Simulation summary

Crystal  System  Method  Remark  E_seg vs. substitutional solute in bulk NiSi2 (E_seg < 0: segregation favored) [eV]
Cu_Si at the coincidence-site-lattice interface between Si-terminated NiSi2(111) and N-terminated TiN(111)  Si replaced by a solute atom 3.2 Å from the interface, coverage one solute per 0.88 nm², 7 and 12 surface cells matched, relative rotation 10.9°, TiN strained -2.8% and -2.8%  DFT (r2SCAN)  not checked against measurements; an idealized interface, with no sites tried inside the TiN  1.05